Calculated properties

We ran r2SCAN+D4 on gallium selenide (GaSe) (space group P-3m1, trigonal) and found that its calculated band gap of a free layer is 2.41 eV. When Cu3Ga4Al intermetallic (space group P4/mmm, tetragonal) is calculated with r2SCAN+rVV10, the highest plasma frequency of any direction is 7.61 eV and the difference between the highest and the lowest plasma frequency is 1.55 eV.